First-principles data

formula & symmetry & system & observed & theory & remark & result \\
\hline
LaCoBe & P4/nmm & - & - & r2SCAN meta-GGA & - & calculated energy gap 0.00 eV \\
Ga4SnS7 & No. 7 & - & band gap 3.1 eV (monoclinic) & HSE06 hybrid DFT & - & calculated energy gap 3.24 eV \\
NpNbC2 & No. 166 & - & - & r2SCAN meta-GGA & - & maximum local magnetic moment 2.46 μB; magnetic polarization J 0.00 T; absolute spin polarisation at the Fermi level 0.00 %; energy change from FM to the most stable non-FM ordering -16 meV per magnetic atom \\
MgAlVO4 & No. 74 & - & - & HSE06 hybrid DFT & - & calculated energy gap 2.80 eV \\
SrNb3Br9 & No. 2 & - & - & DD-r2SCANH with spin-orbit coupling & - & DD-r²SCANH direct–fundamental gap difference Eg,dir − Eg 0.03 eV \\
MgCdTa4O12 & No. 65 & - & - & HSE06 hybrid DFT & - & average volume per atom 11.9 Å3/atom \\
SiSe2 & I-42d & - & SiSe2 (phase not stated): band gap 2.4 eV & HSE06 hybrid DFT & - & calculated energy gap 3.28 eV \\
K5AuSe2 & No. 140 & - & - & r2SCAN+rVV10 & - & mass density 3.77 g/cm3; formation energy with respect to competing phases 21 meV/atom; cohesive energy per atom 2.74 eV per atom; Fermi-level density of states 0.13 per eV per atom \\
MnB4 & No. 58 & - & - & r2SCAN meta-GGA & - & shear modulus of elasticity 263 GPa; Young modulus 602 GPa \\
Pb2TiO4 & No. 135 & (110)-oriented surface, against: water & - & band alignment in G0W0 (on r2SCAN's bands) & the crystal distorts in a learned potential & G0W0 ionization potential 5.32 eV; depth of the G0W0 quasiparticle conduction band edge below the vacuum level 2.38 eV; G0W0 driving force for photocatalytic hydrogen evolution at pH 7 1.64 eV; depth of the G₀W₀ valence band maximum below the water oxidation level at pH 7 0.07 eV; G₀W₀ minimum band-edge margin for overall water splitting at neutral pH on the lowest-energy surface 0.07 eV \\
Hf2GeO6 & No. 88 & - & - & derived from HSE06, and from the study of self-trapping (r2SCAN, with the carrier's self-interaction removed), with any spin-orbit correction & - & calculated energy gap, corrected for any spin-orbit coupling, minus the depth of the self-trapped electron state below the CBM 3.65 eV \\
Mg8OsAu8Sn10 & I-4m2 & - & - & GGA-PBEsol & - & magnetic moment 0.00 μB per atom \\